Simulation summary

When NH2NH* dissociation to NH2N* + H* at the (10-11) surface of ruthenium is calculated with r2SCAN+rVV10//rev-vdW-DF2 (remark: the same calculation in rev-vdW-DF2 missed its lab check), the activation barrier relative to the adsorbed reactant is 1.39 eV. When CH3C(CH)CH2* dissociation to CH3C(CH)CH* + H* at the (321) surface of molybdenum is calculated with r2SCAN+rVV10//rev-vdW-DF2 (remark: the same calculation in rev-vdW-DF2 missed its lab check), the activation barrier relative to the adsorbed reactant is 0.49 eV.